Calculated properties

- hydroxylated α-cristobalite SiO2(101) (single silanols, 4.9 OH/nm²), reaction O-WCl5* + NH3 → O-WCl4(NH2)* + HCl (co-reactant's ligand exchange; following O-H* + WCl6 → O-WCl5* + HCl; the grafted W is bonded to one O of the surface), 1.63 nm² cell: transition-state theory on HSE06-D3(BJ)//r2SCAN+rVV10 (remark: r2SCAN+rVV10 missed its lab check on barriers) log10 of the rate constant of crossing the barrier in s⁻¹ (from the adsorbed state, 300 °C) 2.7, log10 of the rate constant of crossing the barrier in s⁻¹ (from the adsorbed state, 400 °C) 4.2
- pristine mixed-dimer-terminated InP(001)-2×4, neutral O atom on P's site, 2.77 nm² cell: r2SCAN+rVV10 mean length of the O atom's bonds to the host (in the third atomic layer) 2.30 Å, mean length of the O atom's bonds to the host (in the fifth atomic layer) 2.29 Å, mean length of the O atom's bonds to the host (in the seventh atomic layer) 2.29 Å